DFT results

compound, space group, method, enthalpy of formation [eV atom⁻¹]
rhombohedral Pb4S4SnTe, R3m, r²SCAN+rVV10, -0.58
orthorhombic MoPt2, Immm, r²SCAN+rVV10, -0.39
monoclinic CuO8W2Yb, P2/c, HSE06, -2.22
hexagonal B4DyHf, P6/mmm, r2SCAN, -0.89
NaCl-type LaO, -, r2SCAN, -3.03
V12AuGa3, Pmmm, r2SCAN, -0.22
monoclinic GaIrO6Sr2, C2/m, r2SCAN, -2.14
K2AgP, Cmcm, r2SCAN, -0.45
cubic BaMo2O6Sr, Fm-3m, r2SCAN, -2.63
monoclinic Bi4In4K3, C2/m, r²SCAN+rVV10, -0.32
LiNi2H3P4O14, Cc, r²SCAN+U, -2.08
triclinic F3NaPd, P-1, r2SCAN, -2.06
LiSbO3, R3c, HSE06, -1.68
rhombohedral SSe3Sr4, R-3m, r2SCAN, -2.39
gamma-BeLi2O4Si, -, r2SCAN, -2.82
tetragonal CdP4, P41212, r²SCAN+rVV10, -0.13
rhombohedral Hf2Mn3Ni, R-3m, r2SCAN, -0.26
BaMg4Tl2, P42/mnm, r2SCAN, -0.23
double perovskite La2MnNiO6, P21/c, r2SCAN, -2.84
monoclinic Li5MoO5, C2/m, r2SCAN, -2.15
NaBiSe2, R-3m, r²SCAN+rVV10, -0.86
tetragonal Lu4Se3Si, I4/mmm, r2SCAN, -1.65
tetragonal CdPPd5, P4/mmm, r2SCAN, -0.49
orthorhombic Co6Fe5Ga, Immm, r2SCAN, -0.23